Computed values

The reaction Ru(tmm)(CO)3 → Ru(tmm)(CO)2* + CO (Ru(tmm)(CO)3 = tricarbonyl(trimethylenemethane)ruthenium) at a full inhibitor layer of tris(dimethylamino)(methyl)silane (bound by SiMe(NMe2)3 + H* → SiC5H15N2* + C2H7N; 1.4 per nm²), less one molecule per cell, on amorphous SiO<sub>2</sub> with 4.1×10¹⁴ OH/cm² (A = 1.45 nm² per cell) was studied in r²SCAN+rVV10 (remark: not checked against measurements; an unconfirmed saddle; one patch of a glass that a learned potential made; the slab has a lower form), where its transition-state energy referenced to the reactants at infinite separation equals 1.10 eV, its activation energy E<sub>a</sub> referenced to the adsorbed state equals 1.90 eV and its shift of the transition-state energy by the inhibitor, inhibited less uninhibited surface, each at its best site equals 0.07 eV.
Within HSE06-D3(BJ)//r²SCAN+rVV10, the reaction N-H* + MoCl5 → N-MoCl4* + HCl at a full inhibitor layer of HCOOH (bound by HCOOH + NH2* → CHO2* + NH3; 4.3 per nm²), less one molecule per cell, on amorphous Si3N4 with 4.3 NH2 and 4.3 NH per nm² (1.16 nm² cell) (remark: not checked against measurements; its edge-sharing tetrahedra may be unusually reactive; one patch of a glass that a learned potential made; the slab has a lower form) is found to have a transition-state energy referenced to the reactants at infinite separation of -0.13 eV, an activation energy E<sub>a</sub> referenced to the adsorbed state of 1.22 eV, a shift of the transition-state energy by the inhibitor, inhibited less uninhibited surface, each at its best site of 1.14 eV, a ΔE<sub>r</sub> for forming the adsorbed products from the non-interacting reactants of -1.58 eV and a reaction energy including product desorption, relative to the separated reactants of -1.16 eV.
The reaction O-H* + WCl5 → O-WCl4* + HCl at a full inhibitor layer of aniline (bound by aniline + OH* → C6H6N* + H2O; 4.5 per nm²), less one molecule per cell, on amorphous Al<sub>2</sub>O<sub>3</sub> with 7.2×10¹⁴ OH/cm² (A = 1.11 nm² per cell) was studied in HSE06-D3(BJ)//r²SCAN+rVV10 (remark: not checked against measurements; a surface atom is drawn up, over an unknown barrier; an unconfirmed saddle; one patch of a glass that a learned potential made; the slab has a lower form), where its transition-state energy referenced to the reactants at infinite separation equals 1.11 eV, its activation energy E<sub>a</sub> referenced to the adsorbed state equals 1.92 eV and its shift of the transition-state energy by the inhibitor, inhibited less uninhibited surface, each at its best site equals 2.65 eV.
Within optB88-vdW//r²SCAN+rVV10, the reaction Mo(NtBu)2(NMe2)2 → Mo(NtBu)(NMe2)2* + NtBu* (Mo(NtBu)2(NMe2)2 = bis(tert-butylimido)bis(dimethylamido)molybdenum) at a full inhibitor layer of butanal (bound by butanal → C4H7O* + ½ H2; 4.0 per nm²) on bare W(110) (1.48 nm² cell) (remark: not checked against measurements; from a constrained structure, not a true saddle; its electronic state is in doubt) is found to have a transition-state energy referenced to the reactants at infinite separation of 5.75 eV, an activation energy E<sub>a</sub> referenced to the adsorbed state of 6.74 eV and a shift of the transition-state energy by the inhibitor, inhibited less uninhibited surface, each at its best site of 10.25 eV.